Computed values

With SevenNet-l3i5 (machine-learned potential), we obtain for ZnPbS2 (space group P4/mmm) a PbS–ZnS mixing energy (Fm-3m endmembers as reference) of 172.1 meV per atom.